Simulation summary

| crystal | symmetry | case | method | remark | net magnetic moment μ [Bohr magnetons per atom] |
|---|---|---|---|---|---|
| V$_{2}$MoRu$_{3}$ | P4/mmm | (101) facet, 11.1 Å film | SOGGA | - | 0.11 |
| MnAu3 | P63/mmc | - | r²SCAN | not the ground state | 1.13 |
| CoPtCu$_{4}$ | P-3m1 | - | WC | - | 0.25 |
| IrRhCoAl$_{3}$ | P4mm | (110) facet, 8.3 Å film | LDA | - | 0.02 |
| Gd$_{2}$Te$_{3}$ | Pnma | - | HSE06 | - | 2.80 |
| FeCoPt | I4mm | (110) facet, 9.5 Å film | GGA-PBEsol | - | 1.64 |
| Fe$_{3}$CoNi$_{6}$ | P2$_{1}$/m | (010) facet, 4.0 Å film | r2SCAN+rVV10 | - | 1.53 |
| VFeNiZn$_{3}$ | I4/mmm | - | LDA | doubtful | 0.43 |
| SrCuMnGe$_{2}$ | I-4m2 | (100) facet, 6.3 Å film | GGA-PBEsol | - | 0.60 |
| CaIr2O6 | P-31m | (11-20) surface, 5.2 Å film | GGA-PBEsol | - | 0.00 |
| V$_{6}$AlSn | Pm-3 | - | LDA | - | 0.03 |
| GdCrO$_{3}$ | Pnma | - | rMS-RPBEl | not the ground state | 2.00 |